Computed values

| crystal | symmetry | case | method | result |
|---|---|---|---|---|
| In₂CS | P3m1 | +2% biaxial strain in the (0001) plane | PBEsol+D3(BJ) | total energy per atom referenced to zero strain 9.039 meV/atom; average in-plane stress (σ_xx + σ_yy)/2 (tensile > 0) 3.485 GPa |
| TaIrS₄ | Pmn2₁ | -0.8% biaxial strain in the (001) plane | PBE+D3(BJ) | total energy per atom referenced to zero strain 1.726 meV/atom; average in-plane stress (σ_xx + σ_yy)/2 (tensile > 0) -1.776 GPa |
| Pb₂ZrTiO₆ | Amm2 | -1% uniaxial strain along [100] | LDA | total energy per atom referenced to zero strain 0.758 meV/atom; uniaxial stress (tension positive) -1.771 GPa |
| LiCrS₂ | C2/m | +0.5% uniaxial strain along [001] | MACE-MPA-0 (machine-learned potential) | total energy per atom referenced to zero strain 0.131 meV/atom; uniaxial stress (tension positive) 0.515 GPa |
| 1T-SnSe₂ | P3̄m1 | +2% uniaxial strain along [1-100], other dimensions held | PBE+D3 | total energy per atom referenced to zero strain 2.937 meV/atom; uniaxial stress (tension positive) 1.870 GPa |
| HfSnSi₂O₈ | I4̄m2 | -1% biaxial strain in the (001) plane | MACE-MPA-0 (machine-learned potential) | total energy per atom referenced to zero strain 2.409 meV/atom; average in-plane stress (σ_xx + σ_yy)/2 (tensile > 0) -3.594 GPa |
| CdZnPt₂F₁₂ | P1̄ | -3% biaxial strain in the (001) plane | PBE | total energy per atom referenced to zero strain 4.261 meV/atom; average in-plane stress (σ_xx + σ_yy)/2 (tensile > 0) -1.506 GPa |
| Cu₁₅Al₄ | P4/mmm | -2% biaxial strain in the (001) plane | PET-MAD-S 1.6 (machine-learned potential) | total energy per atom referenced to zero strain 3.922 meV/atom; average in-plane stress (σ_xx + σ_yy)/2 (tensile > 0) -2.616 GPa |
| K₂TaNbO₆ | R3m | +1.5% biaxial strain in the (0001) plane | PET-OMat-S (machine-learned potential) | total energy per atom referenced to zero strain 4.828 meV/atom; average in-plane stress (σ_xx + σ_yy)/2 (tensile > 0) 3.716 GPa |
| TaWC2 | P4/mmm | +2.4% biaxial strain in the (001) plane | SevenNet-l3i5 (machine-learned potential) | total energy per atom referenced to zero strain 21.58 meV/atom; average in-plane stress (σ_xx + σ_yy)/2 (tensile > 0) 12.61 GPa |
| CuFeV2O7 | C2 | +1.6% biaxial strain in the (010) plane | SevenNet-l3i5 (machine-learned potential) | total energy per atom referenced to zero strain 2.426 meV/atom; average in-plane stress (σ_xx + σ_yy)/2 (tensile > 0) 1.962 GPa |
| MnFe₃N | P4/mmm | +6.75% shear strain between [001] and [110] | MACE-MPA-0 (machine-learned potential) | total energy per atom referenced to zero strain 14.73 meV/atom; shear stress τ 6.464 GPa |
| MoSSe | - | isolated sheet, +0.8% uniaxial strain in its plane, at right angles to a shortest lattice vector | PBE | total energy per atom referenced to zero strain 0.614 meV/atom; uniaxial stress (tension positive) 0.879 N/m |
| WMo₃ | R3̄m | -2.4% uniaxial strain along [1-100] | PET-MAD-S 1.6 (machine-learned potential) | total energy per atom referenced to zero strain 7.927 meV/atom; uniaxial stress (tension positive) -6.676 GPa |
| NiHI | P63/mmc | +1.5% uniaxial strain along [0001], other dimensions held | PET-OMAD-S (machine-learned potential) | total energy per atom referenced to zero strain 1.809 meV/atom; uniaxial stress (tension positive) 2.200 GPa |
| MnSe | R3̄m | +1.5% biaxial strain in the (0001) plane, other dimensions held | PET-OMat-S (machine-learned potential) | total energy per atom referenced to zero strain 3.050 meV/atom; average in-plane stress (σ_xx + σ_yy)/2 (tensile > 0) 1.655 GPa |